DFT results

crystal; symmetry; case; method; remark; result
HZO; Pc; Ar hopping between interstitial positions, an ordered alloy, path: the lowest for long-range travel along one line, charge 0; HSE06 hybrid DFT; "depends on the cell's size; a rival form or path lies close; not checked against measurements"; "migration volume (positive if pressure raises the barrier) 0.6 Å³; slope of the migration barrier with tensile biaxial strain in the (001) plane 91 meV/%; slope of the migration barrier with tensile strain under uniaxial stress along [100] 65 meV/%"
cubic diamond (carbon); -; migration of the In_C–V_C pair, path: the lowest for long-range travel, charge +1; r2SCAN meta-GGA; this method missed its lab check; "migration volume (positive if pressure raises the barrier) 7.4 Å³; slope of the migration barrier with tensile biaxial strain in the (001) plane (minimum over orientations) -476 meV/%; slope of the migration barrier with tensile biaxial strain in the (001) plane (maximum over orientations) -291 meV/%; slope of the migration barrier with tensile strain under uniaxial stress along [110] (minimum over orientations) -591 meV/%; slope of the migration barrier with tensile strain under uniaxial stress along [110] (maximum over orientations) 122 meV/%"
beta-Ga2O3; C2/m; Sb migration by the interstitial mechanism, path: the lowest for long-range travel along one line, charge +3; r2SCAN meta-GGA; "a rival form or path lies close; not checked against measurements"; "migration volume (positive if pressure raises the barrier) 9.3 Å³; slope of the migration barrier with tensile biaxial strain in the (001) plane -280 meV/%; slope of the migration barrier with tensile strain under uniaxial stress along [100] -133 meV/%"
C54-titanium disilicide; -; migration of the In_Ti–V_Ti pair, path: the lowest for long-range travel along one line; DFT (PBEsol); "a rival form or path lies close; not checked against measurements"; "migration volume (positive if pressure raises the barrier) 8.8 Å³; slope of the migration barrier with tensile biaxial strain in the (001) plane -152 meV/%; slope of the migration barrier with tensile strain under uniaxial stress along [100] -59 meV/%"
3C-SiC; F-43m; Ru migration by the interstitial mechanism, path: the lowest for long-range travel, charge +2; DFT (PBEsol); "a rival form or path lies close; not checked against measurements"; "migration volume (positive if pressure raises the barrier) 2.9 Å³; slope of the migration barrier with tensile biaxial strain in the (001) plane (minimum over orientations) -111 meV/%; slope of the migration barrier with tensile biaxial strain in the (001) plane (maximum over orientations) -22 meV/%; slope of the migration barrier with tensile strain under uniaxial stress along [110] (minimum over orientations) -83 meV/%; slope of the migration barrier with tensile strain under uniaxial stress along [110] (maximum over orientations) 31 meV/%"
rhombohedral LaAlO3; R-3c; N migration by the vacancy mechanism, path: the lowest for long-range travel, on O's site, paired with a vacancy of O, charge +1; DFT (PBEsol); "rough, as the host's stress is far from linear; a rival form or path lies close; an unconfirmed saddle; not checked against measurements"; "migration volume (positive if pressure raises the barrier) 3.6 Å³; slope of the migration barrier with tensile biaxial strain in the (001) plane -59 meV/%; slope of the migration barrier with tensile strain under uniaxial stress along [100] (minimum over orientations) -87 meV/%; slope of the migration barrier with tensile strain under uniaxial stress along [100] (maximum over orientations) 43 meV/%"
W; Im-3m; N migration by the interstitial mechanism, path: the lowest for long-range travel; DFT (PBEsol); this method missed its lab check; "migration volume (positive if pressure raises the barrier) 1.6 Å³; slope of the migration barrier with tensile biaxial strain in the (110) plane (minimum over orientations) -59 meV/%; slope of the migration barrier with tensile biaxial strain in the (110) plane (maximum over orientations) 8 meV/%; slope of the migration barrier with tensile strain under uniaxial stress along [100] (minimum over orientations) -45 meV/%; slope of the migration barrier with tensile strain under uniaxial stress along [100] (maximum over orientations) 48 meV/%"
gold; -; migration of the Cu_Au–V_Au pair, path: the lowest for long-range travel; r2SCAN meta-GGA; "a rival form or path lies close; the same calculation in PBEsol missed its lab check"; "migration volume (positive if pressure raises the barrier) 2.9 Å³; slope of the migration barrier with tensile biaxial strain in the (111) plane (minimum over orientations) -22 meV/%; slope of the migration barrier with tensile biaxial strain in the (111) plane (maximum over orientations) -8 meV/%; slope of the migration barrier with tensile strain under uniaxial stress along [100] (minimum over orientations) -33 meV/%; slope of the migration barrier with tensile strain under uniaxial stress along [100] (maximum over orientations) 14 meV/%"
zircon (ZrSiO₄); -; C hopping between interstitial positions, path: the lowest for long-range travel along one line, charge +4; DFT (PBEsol); "a rival form or path lies close; not checked against measurements"; "migration volume (positive if pressure raises the barrier) 0.6 Å³; slope of the migration barrier with tensile biaxial strain in the (001) plane 1 meV/%; slope of the migration barrier with tensile strain under uniaxial stress along [100] (minimum over orientations) -83 meV/%; slope of the migration barrier with tensile strain under uniaxial stress along [100] (maximum over orientations) 84 meV/%"
gallium(III) arsenide; -; migration of the Ge_Ga–V_Ga pair, path: the lowest for long-range travel, charge -2; r2SCAN meta-GGA; this method missed its lab check; "migration volume (positive if pressure raises the barrier) 1.4 Å³; slope of the migration barrier with tensile biaxial strain in the (001) plane (minimum over orientations) -55 meV/%; slope of the migration barrier with tensile biaxial strain in the (001) plane (maximum over orientations) 89 meV/%; slope of the migration barrier with tensile strain under uniaxial stress along [110] (minimum over orientations) -39 meV/%; slope of the migration barrier with tensile strain under uniaxial stress along [110] (maximum over orientations) 59 meV/%"
alpha-Ti; P63/mmc; In migration by the vacancy mechanism, path: the lowest for long-range travel within one plane, on Ti's site, paired with a vacancy of Ti; r2SCAN meta-GGA; "a rival form or path lies close; the same calculation in PBEsol missed its lab check"; "migration volume (positive if pressure raises the barrier) -1.3 Å³; slope of the migration barrier with tensile biaxial strain in the (001) plane 2 meV/%; slope of the migration barrier with tensile strain under uniaxial stress along [100] (minimum over orientations) -41 meV/%; slope of the migration barrier with tensile strain under uniaxial stress along [100] (maximum over orientations) 78 meV/%"
rhodium metal; -; migration of the Ta_Rh–V_Rh pair, path: the lowest for long-range travel; RPBE; "a rival form or path lies close; the same calculation in PBEsol missed its lab check"; "migration volume (positive if pressure raises the barrier) 3.1 Å³; slope of the migration barrier with tensile biaxial strain in the (111) plane (minimum over orientations) -89 meV/%; slope of the migration barrier with tensile biaxial strain in the (111) plane (maximum over orientations) -50 meV/%; slope of the migration barrier with tensile strain under uniaxial stress along [100] (minimum over orientations) -122 meV/%; slope of the migration barrier with tensile strain under uniaxial stress along [100] (maximum over orientations) 45 meV/%"